Simulation summary

Within Meep, on r²SCAN, trigonal Co₆InGa₅ in P3̄m1 (gap: HSE06, wavelength: 365, period: 100, width: 30, height: 150) is found to have an extinction ratio of the wire-grid polariser at a wavelength of 365 nm of 18.4 dB and an optical transmission through the wire-grid polarizer (WGP) at 365 nm of 68 %.